First-principles data

Formula  Case  Method  Remark  Result
gas-phase reaction P(OH)⁻ → P + OH⁻  -  ωB97M-V//ωB97X-D3(BJ)  not checked against measurements  dissociation energy at 0 K 2.73 eV
formation of Al(CH3CH(CH2)CH3)* and I* from Al(CH3CH(CH2)CH3)I* on the Al-terminated (110) facet of Al3Ta  -  rev-vdW-DF2  this method puts whole depositions too far uphill  reaction energy (each species adsorbed separately) 0.31 eV
the reaction Ni(dmap)2(g) + 2 SiH4(g) → NiSi2(s) + CH3N(CH3)CH2C(CH3)O(g) + CH3NCH2(g) + 3/2 C2H2(g) + 11/2 H2(g) + H2O(g)  dmap: 1-dimethylamino-2-propoxide  ωB97M-V with measured sublimation enthalpies and rev-vdW-DF2's formation energy of the solid  this method missed its lab check  reaction enthalpy at 298 K 3.30 eV
tetragonal (P42/nmc) ZrO2 with Cr on 18.8% of the cation sites and compensating vacancies on 4.69% of the O sites  stress-free, one quasi-random Zr26Cr6O61 cell  r²SCAN+rVV10  not checked against measurements; the tetragonal cell is distorted, and is tetragonal only on average  shortest edge of the pseudocubic cell 5.044 Å; middle edge of the pseudocubic cell 5.073 Å; longest edge of the pseudocubic cell 5.102 Å
monoclinic (P21/c) Hf0.5Zr0.5O2 with Gd on 3.12% of the cation sites and F on 1.56% of the anion sites  stress-free, one quasi-random Zr16Hf15GdO63F cell  DFT (r2SCAN)  not checked against measurements  mean optical permittivity 4.66
CH3C(CH2)CH3* → CH3C(CH)CH3* + H* on Rh(111)  -  r²SCAN+rVV10//rev-vdW-DF2  not checked against measurements; the slab's lower magnetic state isn't used  reaction energy (each species adsorbed separately) -0.21 eV
Ge cluster model GeH2F-GeH3 undergoing Ge-Ge oxidation by peroxyacetic acid in water  stepwise oxidative pathway, 1 M etchant, 3 added explicit waters  LC-ωPBE-D3(BJ)/SMD//B3LYP-D4  this method missed its lab check  Gibbs energy of the reactant complex relative to the separated reactants (25 °C) 22.9 kJ/mol; Gibbs energy of the intermediate relative to the separated reactants (adduct, 25 °C) 56.8 kJ/mol; Gibbs energy of the second transition state relative to the separated reactants (Ge-O forms, Ge-Ge breaks, O-O breaks and 2 H transfers, 25 °C) 147.5 kJ/mol; Gibbs energy of the product complex relative to the separated reactants (25 °C) -356.9 kJ/mol
reaction RuOF4(g) + 1/3 Al(CH3)3(g) → Ru(s) + 1/3 AlF3(g) + CF2O(g) + H2(g) + HF(g)  -  ωB97M-V with measured sublimation enthalpies  this method missed its lab check  reaction enthalpy at 298 K -5.83 eV
Ti(OMe)4 adsorbed on β-Si3N4(0001) with 6.0 NH2 and 6.0 NH per nm²  non-dissociative adsorption, θ = 0.67 nm⁻²  ωB97M-V//r²SCAN+rVV10  not checked against measurements; counts from the monomer, though the vapour can be largely dimers  adsorption energy (negative if bound) -1.00 eV
InGaZnO4 (amorphous)  O atom (bonded to 1 In, 1 Ga and 2 Zn; 2.97 Å from the defect) at an O vacancy (charge 0; the missing O was bonded to 1 In and 2 Zn; nearest metals Zn at 1.9 Å, In at 1.9 Å, Zn at 2.3 Å, Ga at 2.8 Å and Ga at 3.0 Å)  DFT (r2SCAN)  not checked against measurements; a learned potential made the glass; with the core hole its sign may differ  initial-state O 1s binding-energy shift (relative to its element's mean in the defect-free film) 0.35 eV; initial-state O 1s binding-energy shift (relative to the same atom without the defect) 0.13 eV
gas-phase dissociation Si(NEt2) → Si + NEt2  -  PBE0-D3(BJ)//ωB97X-D3(BJ)  not checked against measurements  bond dissociation energy at 0 K 3.81 eV
EtSH adsorbed on fluorinated monoclinic HfO2(001), with 7.6 bridging F per nm²  non-dissociative adsorption, θ = 0.95 nm⁻²  RPBE-D3//r²SCAN+rVV10  not checked against measurements; one of several forms of this termination; the surface is metastable, as it has a lower form  adsorption energy (negative if bound) -0.98 eV
Mo in place of one Rh atom 3.3 Å below the Si-terminated MnP-type RhSi(011) surface  axes b < a < c  rev-vdW-DF2  -  height of Mo above the clean surface's top atoms -3.19 Å; displacement of Mo from the lattice site 0.15 Å; distance from Mo to the nearest Si 2.49 Å; distance from Mo to the nearest Rh 2.84 Å; Bader charge of Mo 0.30 e; largest displacement of a host atom 0.10 Å
Mo(110) with 0.9 F per nm² on its terrace  etch step *MoO2 + *F → MoO2F(g) (the Mo is an adatom, and takes F from the terrace), 1.12 nm² cell  rev-vdW-DF2//r²SCAN+rVV10  not checked against measurements; the open-shell product is less sure  overall barrier (largest rise from any state to a later one, desorption included) 5.17 eV
short-circuited capacitor of tetragonal P4mm KNbO3(001) with Ir-terminated IrAl(001) electrodes  17 cation layers, NbO2-terminated, CsCl-type IrAl strained to match the film, abrupt interfaces, single domain, layers numbered from the interface the polarization points away from  r²SCAN+rVV10  not checked against measurements; the electrode is strained by up to 6.1%  mean cation Bader charge in cation plane 1 2.58 e; mean cation Bader charge in cation plane 2 0.83 e; mean cation Bader charge in cation plane 3 2.85 e; mean cation Bader charge in cation plane 4 0.83 e; mean cation Bader charge in cation plane 5 2.86 e; mean cation Bader charge in cation plane 6 0.83 e
rutile germania  point defect P_i, in the lowest-lying minimum on its diffusion path  hybrid DFT (HSE06)  not checked against measurements  relaxation volume (charge +3, Fermi level at the valence band top) 21.5 Å³; relaxation volume (charge +3, Fermi level at the conduction band bottom) 46.9 Å³
gas-phase dissociative electron attachment e⁻ + VO(OiPr) → V(OiPr)⁻ + O  -  CCSD(T)//ωB97X-D3(BJ)  not checked against measurements; some of this molecule's thresholds have a large triples correction  thermochemical threshold energy at 0 K 5.84 eV
pre-reaction complex of the gas-phase ligand exchange NbF5 + Al(C2H5)3 → Nb(C2H5)F4 + Al(C2H5)2F  multiplicity = 1  ωB97M-V//ωB97X-D3(BJ)  not checked against measurements  enthalpy at 298 K relative to the separated reactants -41.8 kJ/mol
splitting of chemisorbed CH3CH(CH2)NC(CH3)NCH(CH3)CH3 into adsorbed CH3CH(CH3)NC(CH3)NC(CH2)CH3 and a hydrogen adatom on Al-terminated θ-CuAl2(001)  -  RPBE//rev-vdW-DF2  not checked against measurements  reaction energy (each species adsorbed separately) 0.76 eV
amorphous SiO2 film surface with an areal OH density of 4.1/nm²  reaction [C4H7O2]* + Ru(tmm)(CO)3 → [C4H7O2]Ru(tmm)(CO)2* + CO (Ru(tmm)(CO)3 = tricarbonyl(trimethylenemethane)ruthenium) at a full inhibitor layer of butanoic acid (bound by nPrCOOH + OH* → C4H7O2* + H2O; 3.4 per nm²), in-plane cell area 1.45 nm²  rev-vdW-DF2//r²SCAN+rVV10  not checked against measurements; an unconfirmed saddle; one patch of a glass that a learned potential made; the slab has a lower form  transition-state energy (relative to the separated reactants) 1.41 eV; activation barrier (from the adsorbed state) 2.04 eV
N in place of O in the a-SiO2 stack between TiN(001) electrodes, with an added 1.7 O/nm²  d = 1.9 Å from the electrode's outermost plane, interface 1, 2 Si + 1 Ti coordination, 8.6×10¹³ cm^-2  DFT-PBEsol  one site in one model; only its sign was checked against measurements  shift of the electron barrier (positive if the effective work function rises) 0.20 eV
amorphous In-Ga oxide (In:Ga = 1:2)  Ga atom (bonded to 5 O; 3.62 Å from the defect) at interstitial H (charge +1; as a hydroxyl; nearest metals Ga at 2.5 Å, Ga at 2.5 Å, Ga at 2.7 Å, Ga at 3.3 Å and Ga at 3.5 Å)  DFT (r2SCAN)  such values missed their lab check; a learned potential made the glass  quadrupole coupling C_Q of ⁷¹Ga -16.1 MHz; field-gradient asymmetry η 0.63
organosilicate glass (SiCOH) with one methyl group to three Si (modelled as Si30C10O55H30)  reaction Si-CH3 + H2 → Si-H + CH4 of one molecule with one Si-CH3 bond, at one 1.83 Å bond picked as typical, with the attacked Si bonded to 3 O and 1 C, and the leaving C to 3 H and 1 Si at angles of 110°, 111° and 112° to the bond  transition-state theory on r²SCAN+rVV10  not checked against measurements; the glass is a bond-switching model; other bonds change too; may be several orders of magnitude too high; no tunnelling or back reaction  log10 of the rate constant in s⁻¹ (once the molecule is beside the bond, 25 °C) -39.3; log10 of the rate per bond in s⁻¹ (in equilibrium with the gas at 1 bar, 25 °C) -44.2
gas-phase reaction GeCl2(OiPr)2 → GeCl(OiPr)2 + Cl  -  PBE0-D3(BJ)  -  bond dissociation enthalpy at 298 K 385.0 kJ/mol; reaction entropy at 298 K and 1 bar 148 J/(mol K)